First-principles data

Calculations on a 5-layer stack of BN in Ab Ca Bc Cb Bc stacking (sites lettered from the bottom, anions in capitals) with rev-vdW-DF2 (remark: not checked against measurements) yield an average electrostatic potential at the atoms of layer 2 relative to those of layer 1 (layers numbered from the bottom) of -108.2 mV, an average electrostatic potential at the atoms of layer 3 relative to those of layer 2 (layers numbered from the bottom) of -137.0 mV, an average electrostatic potential at the atoms of layer 4 relative to those of layer 3 (layers numbered from the bottom) of -3.7 mV and an average electrostatic potential at the atoms of layer 5 relative to those of layer 4 (layers numbered from the bottom) of -28.7 mV. Calculations on gaseous FeCl3 (name: iron trichloride) with ωB97M-V//ωB97X-D3(BJ) yield an E(anion//anion) − E(anion//neutral) of -0.24 eV. Calculations on an O atom (bonded to 1 Ga and 2 Zn; 3.32 Å from the defect) at interstitial H (charge -1; as H on metal; nearest metals Zn at 1.6 Å, Zn at 1.8 Å, In at 2.7 Å, Zn at 3.2 Å and Zn at 3.6 Å) in amorphous phase of InGaZnO4 (270 K/ps quench) with DFT (r2SCAN) (remark: not checked against measurements; a learned potential made the glass; the structure isn't a minimum in HSE06; usually not the lowest form at this charge; without the cell's charged background, about 0.2 eV higher per unit of positive charge; with the core hole its sign may differ) yield an O 1s binding energy shift in the initial-state approximation, relative to the O mean in the pristine film of -0.51 eV and an O 1s binding energy shift in the initial-state approximation, relative to the same atom without the defect of 0.01 eV. Calculations on the reaction SiCl2(g) + H* → SiHCl2* (insertion in a surface bond) at a surface Si atom at a step's edge on stepped Si(001)-2x1:H surface, SB steps, no rebonding at the edge (4.73 nm² cell) with r2SCAN+rVV10 yield a product-state bond length of the newly formed Si–Si bond of 2.36 Å and a product-state bond length of the newly formed Si–H bond of 1.48 Å. With TASK, we obtain for Mg (space group I4/mmm) (remark: not checked against measurements; the lattice has imaginary phonons at 295 K in one or more functionals) an a-axis ρ₀λ figure of merit in the constant-mean-free-path approximation of 9.59 ×10⁻¹⁶ Ω m², a ρλ along the c axis at constant λ of 9.61 ×10⁻¹⁶ Ω m² and a (ρ₀λ)_avg, average over transport directions, constant mean free path of 9.60 ×10⁻¹⁶ Ω m². Calculations on the initial uptake of HfCl4 with no inhibitor on bare Rh(111) as against amorphous SiO2 with 4.1 × 10¹⁴ OH/cm² (precursor at 10 Pa) with transition-state theory on r2SCAN+rVV10 (no better than guessing on published processes) (remark: this method missed its lab check on sticking probabilities; first steps on ideal surfaces, not a film's selectivity; one patch of a glass that a learned potential made; the slab has a lower form; this approach missed its lab check on selectivity; uptake on Rh(111) may be too high) yield a log10[uptake rate on Rh(111) / uptake rate on SiO2] at 150 °C of 0.0, a log10[uptake rate on Rh(111) / uptake rate on SiO2] at 250 °C of 0.0 and a log10[uptake rate on Rh(111) / uptake rate on SiO2] at 350 °C of 0.0. Calculations on bis(ethylcyclopentadienyl)ruthenium adsorbed on a full inhibitor layer of (tert-butyl)(dimethylamino)dimethylsilane (bound by SiMe2(tBu)(NMe2) + H* → SiC6H15* + C2H7N; 0.7 per nm²) on methylated amorphous SiO2 (a model of SiOCH), with 2.8 Si-CH3 and 1.4 OH per nm² (1.45 nm² cell) with r2SCAN+rVV10 (remark: one patch of a glass that a learned potential made; the slab may have a lower form) yield a nearest-neighbour distance from the molecule's H to surface O of 2.46 Å, a height of the precursor Ru atom above the topmost heavy atom of the undisturbed layer of -1.1 Å and a net charge of the adsorbed molecule by Bader charge analysis of 0.01 e. With rev-vdW-DF2, we obtain for the surface reaction CN(ad) → C(ad) + N(ad) on Rh(111) with coadsorbed carbon at 4.0 atoms/nm² (1.01 nm² cell) (remark: not checked against measurements; the layer rearranges into a higher form than its reference, and a lower one may exist) a reaction energy with each species adsorbed separately of 0.25 eV.